First-principles data

rock-salt scandium monosulfide (space group Fm3̄m, No. 225) | r²SCAN | root-mean-square Fermi speed ⟨v_F²⟩^(1/2) 7.66 10⁵ m/s | plasma frequency along the a axis 6.71 eV | b-axis plasma frequency 6.71 eV | c-axis plasma frequency 6.71 eV
Sc₄SiN₃ (space group P6₃/mmc, No. 194) | r²SCAN | root-mean-square Fermi speed ⟨v_F²⟩^(1/2) 6.28 10⁵ m/s | plasma frequency along the a axis 3.95 eV | b-axis plasma frequency 3.95 eV | c-axis plasma frequency 1.56 eV
Ag₅Zn₄Al (space group P4/mmm, No. 123) | r²SCAN | root-mean-square Fermi speed ⟨v_F²⟩^(1/2) 13.55 10⁵ m/s | plasma frequency along the a axis 8.45 eV | b-axis plasma frequency 8.45 eV | c-axis plasma frequency 7.61 eV
Ti₃S (space group Cmcm, No. 63) | r²SCAN | root-mean-square Fermi speed ⟨v_F²⟩^(1/2) 2.35 10⁵ m/s | plasma frequency along the a axis 2.52 eV | b-axis plasma frequency 2.36 eV | c-axis plasma frequency 2.53 eV
AcAl3 (space group P63/mmc) | r²SCAN | root-mean-square Fermi speed ⟨v_F²⟩^(1/2) 5.58 10⁵ m/s
Y5Ir4Si10 (space group P4/mbm) | r²SCAN | root-mean-square Fermi speed ⟨v_F²⟩^(1/2) 3.96 10⁵ m/s | plasma frequency along the a axis 2.02 eV | b-axis plasma frequency 2.02 eV | c-axis plasma frequency 4.07 eV
TaRu₃ (space group Pm3̄m, No. 221) | r²SCAN | root-mean-square Fermi speed ⟨v_F²⟩^(1/2) 5.96 10⁵ m/s | plasma frequency along the a axis 7.90 eV | b-axis plasma frequency 7.90 eV | c-axis plasma frequency 7.90 eV
SrZn₂Sb₂ (space group I4/mmm, No. 139) | r²SCAN | root-mean-square Fermi speed ⟨v_F²⟩^(1/2) 3.54 10⁵ m/s | plasma frequency along the a axis 0.63 eV | b-axis plasma frequency 0.63 eV | c-axis plasma frequency 0.60 eV
NaCaPt₄ (space group F4̄3m, No. 216) | r²SCAN | root-mean-square Fermi speed ⟨v_F²⟩^(1/2) 6.50 10⁵ m/s | plasma frequency along the a axis 4.41 eV | b-axis plasma frequency 4.41 eV | c-axis plasma frequency 4.41 eV
ScZr₄N₄ (space group I4/m, No. 87) | r²SCAN | root-mean-square Fermi speed ⟨v_F²⟩^(1/2) 4.71 10⁵ m/s | plasma frequency along the a axis 3.64 eV | b-axis plasma frequency 3.64 eV | c-axis plasma frequency 4.82 eV
LuOs₂Al₁₀ (space group Cmcm, No. 63) | r²SCAN | root-mean-square Fermi speed ⟨v_F²⟩^(1/2) 3.21 10⁵ m/s | plasma frequency along the a axis 1.86 eV | b-axis plasma frequency 2.30 eV | c-axis plasma frequency 2.14 eV
Zr₄Ni₂N (space group Fd3̄m, No. 227) | r²SCAN | root-mean-square Fermi speed ⟨v_F²⟩^(1/2) 1.92 10⁵ m/s | plasma frequency along the a axis 1.90 eV | b-axis plasma frequency 1.90 eV | c-axis plasma frequency 1.90 eV
Tc₂Si (space group I4/mmm, No. 139) | r²SCAN | root-mean-square Fermi speed ⟨v_F²⟩^(1/2) 6.53 10⁵ m/s | plasma frequency along the a axis 6.62 eV | b-axis plasma frequency 6.62 eV | c-axis plasma frequency 5.19 eV
LiMg3Ga3 (space group C2/m) | r²SCAN | root-mean-square Fermi speed ⟨v_F²⟩^(1/2) 8.63 10⁵ m/s | plasma frequency along the a axis 4.14 eV | b-axis plasma frequency 5.53 eV | c-axis plasma frequency 4.89 eV
Mg₄CuIn (space group I422, No. 97) | r²SCAN | root-mean-square Fermi speed ⟨v_F²⟩^(1/2) 9.01 10⁵ m/s | plasma frequency along the a axis 6.56 eV | b-axis plasma frequency 6.56 eV | c-axis plasma frequency 6.12 eV
thiospinel Ni2CoS4 (space group Fd-3m) | r²SCAN | root-mean-square Fermi speed ⟨v_F²⟩^(1/2) 3.27 10⁵ m/s | plasma frequency along the a axis 2.69 eV | b-axis plasma frequency 2.69 eV | c-axis plasma frequency 2.69 eV